r²SCAN gives Ru (P63/mmc) (in compression along [10-10], other stresses relaxed) (remark: past the first instability in r2SCAN) a length of the most stretched Ru–Ru bond at 11% compressive strain of 2.870 Å, a length of the most stretched Ru–Ru bond at 12% compressive strain of 2.916 Å, a length of the most stretched Ru–Ru bond at 12.2% compressive strain of 2.931 Å, a length of the most stretched Ru–Ru bond at 12.5% compressive strain of 2.955 Å and a length of the most stretched Ru–Ru bond at 12.8% compressive strain of 2.966 Å.